Computed values

GFN1-xTB (tight binding) run on tungsten molybdenum selenide (W3MoSe8) (Imm2, #44), -2.25% biaxial strain in the (010) plane (remark: doubtful) finished: m_h* (harmonic average over directions) = 0.974 m0
DFT (PBEsol) run on tungsten molybdenum oxide (WMoO6) (P2_1, #4) (remark: doubtful) finished: m_h* (harmonic average over directions) = 1.693 m0
RPBE run on dicalcium lead tetraoxide (Ca2PbO4) (Pbam, #55) finished: m_h* (harmonic average over directions) = 1.905 m0
r2SCAN+D3(BJ) run on indium gallium aluminum selenide (InGa5Al2Se8) (P3m1, #156), +3% biaxial strain in the (0001) plane finished: m_h* (harmonic average over directions) = 0.254 m0
PBE+D3(BJ) run on As1 P1 S3 (C2/m, #12) (remark: doubtful) finished: m_h* (harmonic average over directions) = 0.269 m0
DFT-LDA run on aluminum gallium oxide (AlGaO3) (R3c, #161), +2.4% biaxial strain in the (0001) plane finished: m_h* (harmonic average over directions) = 2.147 m0, ΔE vs. the undeformed cell = 16.20 meV per atom, average in-plane stress (σ_xx + σ_yy)/2 (tensile > 0) = 12.13 GPa
BLYP run on strontium titanium trioxide (SrTiO3) (R3m, #160), on the lattice of BaTiO3 finished: m_h* (harmonic average over directions) = 1.536 m0
DFT (PBE) run on SiSbAsO7 (P63), +2.4% biaxial strain in the (11-20) plane finished: m_h* (harmonic average over directions) = 3.001 m0, ΔE vs. the undeformed cell = 6.839 meV per atom, average in-plane stress (σ_xx + σ_yy)/2 (tensile > 0) = 3.427 GPa
GLLB-SC run on caesium peroxide (CsO) (Immm, #71), +3% uniaxial strain along [001] finished: m_h* (harmonic average over directions) = 2.236 m0
DFT (r2SCAN) run on GaPO4 (I-4), +3.6% uniaxial strain along [110] (remark: doubtful) finished: m_h* (harmonic average over directions) = 4.956 m0
DFT (PBEsol) run on langasite-type Ba3Ga3Si2NbO14 finished: m_h* (harmonic average over directions) = 3.074 m0
DFT (r2SCAN) run on tin(II) oxide (SnO), two-dimensional (2D) nanosheet (remark: doubtful) finished: m_h* (harmonic average over directions) = 4.741 m0
PW91+U run on Sr2ZrTiO6 (P4mm) (remark: doubtful) finished: m_h* (harmonic average over directions) = 1.329 m0
DFT (PBE) run on 6H-SiC (P63mc), +3.6% shear strain between [11-20] and [0001] finished: m_h* (harmonic average over directions) = 0.603 m0, ΔE vs. the undeformed cell = 6.807 meV per atom, τ = 5.758 GPa [experiment: unstrained SiC (6H, P63mc): hole mass = 1 m_e]
DFT (PBEsol) run on lutetium yttrium gallium oxide (LuYGa2O6) (Imm2, #44), on the lattice of LuYAl2O6 (remark: doubtful) finished: m_h* (harmonic average over directions) = 0.861 m0
optB88-vdW run on S7 Se3 Sn5 (P3m1, #156) finished: m_h* (harmonic average over directions) = 0.581 m0